According to r2SCAN+rVV10 with HSE06 band edges, the cubic LiCl(100)/aragonite-type NdBO3(101) interface (remark: 4f levels left out) has a ΔEv (LiCl relative to NdBO3) of -0.415 eV and a ΔEc (LiCl relative to NdBO3) of 1.06 eV.